## W2Mn3Si in R-3m
r2SCAN meta-GGA results
number of 5d electrons per tungsten atom in filled states: 5.0
mean energy of the filled tungsten 5d states measured from the Fermi level: -2.75 eV
number of 3d electrons per manganese atom in filled states: 5.9
mean energy of the filled manganese 3d states measured from the Fermi level: -2.25 eV
number of 3p electrons per silicon atom in filled states: 3.0
mean energy of the filled silicon 3p states measured from the Fermi level: -4.64 eV

## Zn2SnSe4 in I-4
r2SCAN+rVV10 results
heat of formation: -0.6 eV atom⁻¹

## GdRu2Ge2 in I4/mmm
r2SCAN meta-GGA results
local magnetic moment on Gd: 7.11 Bohr magnetons

## Ba3PdAg2 in Pnma
r2SCAN meta-GGA results
heat of formation: -0.4 eV atom⁻¹

## Cs3Ta(O2)4 in I-42m
r2SCAN meta-GGA results
principal component of the electric field gradient at the tantalum site: -26.0 ×10²¹ V/m²
η of the EFG at Ta: 0.00
absolute value of the nuclear quadrupole coupling constant of tantalum: 1995 MHz
highest Ta NQR frequency: 427 MHz

## Cs4Rb2BiSb in P-6m2
r2SCAN+rVV10 results
energy above the ground-state hull: 16 meV per atom
E_coh per atom: 1.80 eV atom⁻¹
ρ: 4.07 g/cc
DFT+SOC formation energy: -0.535 eV atom⁻¹

## MgAm2(BO3)2 in C2/m
r2SCAN meta-GGA results
magnetisation μ_0M: 1.30 T

## tetragonal AgGaS2
r2SCAN meta-GGA results
energy separation ΔE to the next valence band: 0.22 eV

## CsKPdF6 in P3m1
r2SCAN meta-GGA results
volume per atom: 17 Å^3/atom

## C28H24HgN2O2S2 in P-1
r2SCAN+rVV10 results
volume per atom: 10 Å^3/atom

## ZnPO3F in P-1
r2SCAN meta-GGA results
elastic modulus c24: -6.1 GPa
elastic modulus c25: 6.0 GPa
elastic modulus c26: -7.0 GPa
elastic modulus c34: -7.0 GPa
elastic modulus c35: 7.2 GPa
elastic modulus c36: -2.4 GPa

## B2 YIn in Pm-3m
r2SCAN meta-GGA results
absorption cross section per particle volume (C_abs/V) for a small sphere immersed in water, 400 to 700 nm: 14 μm²/μm³
absorption cross section per particle volume (C_abs/V) for a small sphere immersed in water, 700 to 1350 nm: 3.6 μm²/μm³

## C10H10BCl3CuF4N2S2 in P-1
r2SCAN+rVV10 shifted to the HSE06 gap results
n(589 nm) nearly ⊥ ab: 1.70
RI at 589 nm (vibration direction 13° from a): 1.84
refractive index at 589 nm in a direction 22° from the b axis: 1.92

## Y6ZrS8 in Fm-3m
r2SCAN meta-GGA results
net magnetic moment μ: 0.0 μB/atom

## MnTiTeO6 in P-31c
r2SCAN+U shifted to the HSE06 gap results
photon energy at which the direct absorption coefficient reaches 1 μm⁻¹: 3.33 eV
calculated E_onset − E_g: 0.25 eV
photon energy at which the direct absorption coefficient reaches 10 μm⁻¹: 3.54 eV
direct absorption coefficient at 589 nm: 0.00 per μm
η_max of an ideal 0.5 μm thick solar cell (direct transitions only): 1.7 %

## CaC2-III in C2/m
r2SCAN meta-GGA results
average Bader volume per Ca atom: 13.0 Å³
average Bader volume per C atom: 17.7 Å³

## Na2SrUTe4 in I-4m2
r2SCAN+rVV10 results
mean net atomic charge of Na from Bader analysis: 0.85 e
mean net atomic charge of Sr from Bader analysis: 1.45 e
mean net atomic charge of U from Bader analysis: 1.83 e
mean net atomic charge of Te from Bader analysis: -1.25 e

## TbYNBr3 in C2/m
r2SCAN+rVV10 shifted to the HSE06 gap results
long-wavelength refractive index: 2.08
electronic part of the relative permittivity (ε_el): 4.31
RI at 589 nm: 2.14
double refraction at long wavelengths: 0.059
birefringence value (Δn) at λ = 589 nm: 0.068
V_d: 22

## KNaFe2Br6 in C2/c
r2SCAN+U+rVV10 results
net magnetic moment μ: 0.0 μB/atom

## BaHf(BO3)2 in R-3c
GW (G0W0 from r2SCAN) results
calculated VBM–CBM gap: 7.8 eV

## LiAgCuCl4 in Imma
r2SCAN+U results
volume per atom: 21 Å^3/atom

## β-Sr2SiO4 in P21/c
r2SCAN meta-GGA results
pressure coefficient of the band gap dE_g/dP: 78.3 meV/GPa
calculated bandgap volume deformation potential α_V: -7.13 eV
calculated change in the smallest direct energy gap per unit volumetric strain: -7.25 eV
bulk modulus B: 91.0 GPa

## La2Ir4SbAs3 in P-4m2, 193Ir Mössbauer spectrum
r2SCAN meta-GGA results
average isomer shift relative to Ir metal: -0.63 mm/s

## MgRhCuGa in F-43m
r2SCAN meta-GGA results
number of 4p electrons per gallium atom in filled states: 2.8
mean energy of the filled gallium 4p states measured from the Fermi level: -3.73 eV

## RhPdPt6 in P4/mmm
r2SCAN meta-GGA results
remark: metallic, and in good metals electrons carry most of the heat
ratio of bulk to shear moduli (K/G): 3.01
compressional wave velocity: 4.34 km/s
transverse elastic wave velocity v_t: 2.08 km/s
mean sound velocity v_m: 2.34 km/s
Debye characteristic temperature: 282 K
glass limit of κ_lat: 0.77 W/m·K

## UAu2Si2 in P4/nmm
r2SCAN meta-GGA results
heat of formation: -0.4 eV atom⁻¹

## Pd7CuP2 in I4/mmm
r2SCAN meta-GGA results
principal component of the electric field gradient at the copper site: 0.41 ×10²¹ V/m²
η of the EFG at Cu: 0.00
absolute value of the nuclear quadrupole coupling constant of copper: 2.20 MHz
highest Cu NQR frequency: 1.10 MHz
principal component of the electric field gradient at the phosphorus site: -0.01 ×10²¹ V/m²

## HgAsS2 in C2
r2SCAN+rVV10 results
average Bader volume per Hg atom: 23.9 Å³
average Bader volume per As atom: 21.1 Å³
average Bader volume per S atom: 26.2 Å³

## ZrTa4S8 in P63/mmc
r2SCAN meta-GGA results
shear modulus μ: 64.6 GPa
elastic modulus (E): 159 GPa
Poisson's coefficient ν: 0.23
ρ: 7.16 g/cc
bulk modulus B: 97.0 GPa
Ranganathan–Ostoja-Starzewski anisotropy index: 0.21

## CaLa3N4 in Pm-3m
HSE06 hybrid DFT results
magnitude of the largest N magnetic moment within atomic spheres: 0.33 Bohr magnetons

## LaMg11Pt in C2/m
r2SCAN meta-GGA results
reflectance dip wavelength: 420 nm
reflectivity at the dip wavelength: 65 %

## Zr2TiPtN in P4/mmm
r2SCAN meta-GGA results
local magnetic moment on Zr: 0.04 Bohr magnetons
local magnetic moment on Ti: 0.35 Bohr magnetons